Calculated properties

HSE06 ΔSCF on r²SCAN+rVV10 geometries predicts that a surface Ge atom (bonded to 3 Ge, and to Cl of the adsorbate; 0.5 Å below the adsorbate-free surface's top heavy atom) beside reacted ClF3 (split into Cl (on Ge) and 3 × F (on Ge)) on p(2×2) asymmetric-dimer reconstruction of clean Ge(100) (θ = 0.78 nm⁻²) (remark: a 3p hole stands in for the 3d one; other products may be lower) has an EB(Ge 3d5/2) (adsorbate-free surface E_vac = 0, calibrated to one experimental line) of 34.34 eV and a binding energy offset of the germanium 3d5/2 photoemission peak from the substrate's own peak of 0.52 eV.